{"formula": "amorphous In-Ga-Zn-O (In:Ga:Zn = 1:1:4)", "case": "O atom (bonded to 1 In, 1 Ga and 1 Zn; 3.55 Å from the defect) at an O vacancy holding one H (charge +1; as H on metal; the missing O was bonded to 1 Ga and 2 Zn; nearest metals Zn at 1.9 Å, Ga at 1.9 Å, Zn at 2.3 Å, Zn at 3.5 Å and In at 3.6 Å)", "xc": "LAK on r2SCAN geometries", "remark": "such values missed their lab check; a learned potential made the glass", "¹⁷O quadrupole coupling C_Q (eQV_zz/h) [MHz]": 4.61}
{"formula": "low-density a-InGaZnO4 (ρ = 5.24 g/cm³)", "case": "O atom (bonded to 1 In and 2 Ga; 2.91 Å from the defect) at an O vacancy holding one H (charge +1; as H on metal; the missing O was bonded to 1 Ga and 2 Zn; nearest metals Ga at 1.9 Å, Zn at 2.1 Å, Zn at 2.2 Å, Zn at 3.0 Å and Ga at 3.0 Å)", "xc": "r²SCAN", "remark": "such values missed their lab check; a learned potential made the glass; includes a lasting rearrangement of the glass", "¹⁷O quadrupole coupling C_Q (eQV_zz/h) [MHz]": 5.89, "quadrupolar asymmetry": 0.26}
{"formula": "indium zinc oxide (amorphous, 1 In per 5 Zn)", "case": "O atom (bonded to 4 Zn; 3.00 Å from the defect) (the lower in coupling of 2 such) at interstitial H (charge -1; as a hydroxyl; nearest metals Zn at 2.3 Å, Zn at 2.3 Å, In at 2.5 Å, Zn at 2.6 Å and Zn at 2.6 Å)", "xc": "r²SCAN", "remark": "such values missed their lab check; a learned potential made the glass; it may ionize in a larger cell; metals trap two of the electrons, and in HSE06 such forms are almost never as stable as charge +1; includes a lasting rearrangement of the glass", "¹⁷O quadrupole coupling C_Q (eQV_zz/h) [MHz]": 0.64, "quadrupolar asymmetry": 0.88}
{"formula": "amorphous In-Ga-Zn oxide (In:Ga:Zn = 4:1:1)", "case": "O atom (bonded to 3 In; 3.08 Å from the defect) at an O vacancy holding one H (charge -1; as H on metal; the missing O was bonded to 4 In; nearest metals Ga at 1.7 Å, In at 1.7 Å, In at 1.8 Å, In at 3.2 Å and Zn at 3.6 Å)", "xc": "r²SCAN", "remark": "such values missed their lab check; a learned potential made the glass; it may ionize in a larger cell; metals trap two of the electrons, and in HSE06 such forms are almost never as stable as charge +1", "¹⁷O quadrupole coupling C_Q (eQV_zz/h) [MHz]": 4.25, "quadrupolar asymmetry": 0.25}
{"formula": "amorphous In-Ga-Zn-O (In:Ga:Zn = 2:1:3)", "case": "O atom (bonded to 2 In and 2 Zn; 3.27 Å from the defect) at an O vacancy holding two H (charge +2; as one H on metal and a hydroxyl; the missing O was bonded to 1 In and 2 Zn; nearest metals Zn at 1.9 Å, In at 2.2 Å, Zn at 2.4 Å, In at 3.1 Å and Zn at 3.6 Å)", "xc": "HSE06 on r2SCAN geometries", "remark": "such values missed their lab check; a learned potential made the glass", "¹⁷O quadrupole coupling C_Q (eQV_zz/h) [MHz]": 2.15}
{"formula": "amorphous In-Ga-Zn oxide (In:Ga:Zn = 1:3:2)", "case": "O atom (bonded to 2 Ga and 1 Zn; 3.64 Å from the defect) at interstitial H (charge +1; as a hydroxyl; nearest metals Ga at 2.4 Å, Zn at 2.5 Å, Zn at 2.8 Å, Zn at 2.9 Å and Zn at 2.9 Å)", "xc": "HSE06 on r2SCAN geometries", "remark": "such values missed their lab check; a learned potential made the glass", "¹⁷O quadrupole coupling C_Q (eQV_zz/h) [MHz]": 5.07}
{"formula": "amorphous In-Ga-Zn-O (In:Ga:Zn = 2:2:1)", "case": "O atom (bonded to 2 In and 2 Ga at 1.89 to 2.39 Å), defect-free, quenched sample 2", "xc": "r²SCAN", "remark": "such values missed their lab check; a learned potential made the glass", "¹⁷O quadrupole coupling C_Q (eQV_zz/h) [MHz]": 2.81, "quadrupolar asymmetry": 0.78}
{"formula": "indium gallium oxide (amorphous, 3 In per 1 Ga)", "case": "O atom (bonded to 2 In and 1 Ga; 2.74 Å from the defect) at an O vacancy (charge 0; the missing O was bonded to 3 In and 1 Ga; nearest metals In at 1.9 Å, In at 2.2 Å, In at 2.5 Å, Ga at 3.1 Å and Ga at 3.5 Å)", "xc": "r²SCAN", "remark": "such values missed their lab check; a learned potential made the glass; it may ionize in a larger cell; includes a lasting rearrangement of the glass", "¹⁷O quadrupole coupling C_Q (eQV_zz/h) [MHz]": 5.58, "quadrupolar asymmetry": 0.81}
{"formula": "amorphous In-Ga-Zn-O (In:Ga:Zn = 2:1:1)", "case": "O atom (bonded to 4 In at 2.08 to 2.36 Å), defect-free, quenched sample 1", "xc": "r²SCAN", "remark": "such values missed their lab check; a learned potential made the glass; the sign means little, as η is near 1", "¹⁷O quadrupole coupling C_Q (eQV_zz/h) [MHz]": -1.84, "quadrupolar asymmetry": 0.93}
{"formula": "amorphous In-Ga oxide (In:Ga = 1:5)", "case": "O atom (bonded to 3 Ga at 1.81 to 2.31 Å), defect-free, quenched sample 2", "xc": "r²SCAN", "remark": "such values missed their lab check; a learned potential made the glass; the sign means little, as η is near 1", "¹⁷O quadrupole coupling C_Q (eQV_zz/h) [MHz]": -4.98, "quadrupolar asymmetry": 0.90}
{"formula": "In2O3 in the amorphous state", "case": "O atom (bonded to 4 In; 3.00 Å from the defect) at interstitial H (charge +1; as a hydroxyl; nearest metals In at 2.7 Å, In at 2.7 Å, In at 2.8 Å, In at 3.1 Å and In at 3.3 Å)", "xc": "r²SCAN", "remark": "such values missed their lab check; a learned potential made the glass; includes a lasting rearrangement of the glass", "¹⁷O quadrupole coupling C_Q (eQV_zz/h) [MHz]": -3.22, "quadrupolar asymmetry": 0.43}
{"formula": "amorphous In-Ga-Zn oxide (In:Ga:Zn = 10:1:1)", "case": "O atom (bonded to 3 In and 1 Ga; 2.75 Å from the defect) at an O vacancy holding two H (charge +2; as one H on metal and a hydroxyl; the missing O was bonded to 2 In, 1 Ga and 1 Zn; nearest metals In at 2.1 Å, Zn at 2.2 Å, In at 2.2 Å, Ga at 2.4 Å and Ga at 3.7 Å)", "xc": "r²SCAN", "remark": "such values missed their lab check; a learned potential made the glass; the sign means little, as η is near 1", "¹⁷O quadrupole coupling C_Q (eQV_zz/h) [MHz]": -2.68, "quadrupolar asymmetry": 0.95}
{"formula": "indium zinc oxide (amorphous, 1 In per 1 Zn)", "case": "O atom (bonded to 1 In and 3 Zn at 1.95 to 2.11 Å), defect-free, quenched sample 3", "xc": "HSE06 on r2SCAN geometries", "remark": "such values missed their lab check; a learned potential made the glass", "¹⁷O quadrupole coupling C_Q (eQV_zz/h) [MHz]": 2.97}
{"formula": "amorphous In-Ga-Zn-O (In:Ga:Zn = 3:1:1)", "case": "O atom (bonded to 2 In, 1 Ga and 1 Zn; 3.83 Å from the defect) at interstitial H (charge -1; as a hydroxyl; nearest metals In at 2.5 Å, Zn at 2.7 Å, In at 2.7 Å, In at 2.8 Å and Zn at 3.1 Å)", "xc": "r²SCAN", "remark": "such values missed their lab check; a learned potential made the glass; it may ionize in a larger cell; metals trap two of the electrons, and in HSE06 such forms are almost never as stable as charge +1", "¹⁷O quadrupole coupling C_Q (eQV_zz/h) [MHz]": -2.08, "quadrupolar asymmetry": 0.84}
{"formula": "indium zinc oxide (amorphous, 2 In per 1 Zn)", "case": "O atom (bonded to 4 In; 3.52 Å from the defect) at interstitial H (charge -1; as a hydroxyl; nearest metals In at 2.3 Å, Zn at 2.3 Å, In at 2.4 Å, In at 2.5 Å and In at 2.9 Å)", "xc": "HSE06 on r2SCAN geometries", "remark": "such values missed their lab check; a learned potential made the glass; it may ionize in a larger cell; metals trap two of the electrons, and in HSE06 such forms are almost never as stable as charge +1; includes a lasting rearrangement of the glass", "¹⁷O quadrupole coupling C_Q (eQV_zz/h) [MHz]": -3.39}
{"formula": "amorphous In-Ga-Zn-O (In:Ga:Zn = 1:3:6)", "case": "O atom (bonded to 2 Ga and 2 Zn at 1.85 to 2.16 Å), defect-free, quenched sample 4", "xc": "r²SCAN", "remark": "such values missed their lab check; a learned potential made the glass; the sign means little, as η is near 1", "¹⁷O quadrupole coupling C_Q (eQV_zz/h) [MHz]": -3.57, "quadrupolar asymmetry": 0.90}